Calculated properties

- Mg3Zn5S5Se3 in Pm, Cu(Zn) center (site 4 of 5), 1 in every 10 substituted: DFT (r2SCAN) energy of substitution 1.8 eV
- 3R-CuInO2, Ir(Cu) center, 1 in every 13 substituted: rMS-RPBEl (remark: doubtful: it includes the strain energy of another functional's geometry) energy of substitution 3.2 eV